We ran ωB97X-D3(BJ) on gaseous InBr3(thf)⁺ (doublet, cation of: tribromo(tetrahydrofuran)indium) and found that its largest bromine–indium–oxygen bond angle is 108 °.

When gaseous InBr3(OMe2) (name: tribromo(dimethyl ether)indium) is calculated with ωB97X-D3(BJ), the largest bromine–indium–oxygen bond angle is 99 °.